First-principles data

We ran DFT-LDA on NpCuSbO in P4/nmm and found that its density of states within about 0.2 eV of the Fermi level is 1.448 states/eV per atom, its spin polarisation near the Fermi level is 88.10 % and its largest spin moment on one atom is 2.827 μB.